DFT results

We ran r2SCAN shifted to the HSE06 gap on SrGe2O5 (Cmce) and found that its refractive index at 589 nm (along a) is 1.89, its refractive index at 589 nm (along b) is 1.89 and its refractive index at 589 nm (along c) is 1.87.

When Ag2Ba2SeSF2 (No. 99) is calculated with r2SCAN shifted to the HSE06 gap, the refractive index at 589 nm (across c) is 2.41 and the refractive index at 589 nm (along c) is 2.33.